Simulation summary

crystal; space group; method; mean distance from Ta to its 6 nearest neighbours [Å]
Nb2TaZn3F18; Immm; r²SCAN; 1.952
M'-gadolinium tantalate; -; GGA-PBEsol; 2.019
Hf2Nb2TaTi3C8; P1; r²SCAN; 2.214
Ta5S8; C2/m; r²SCAN; 2.519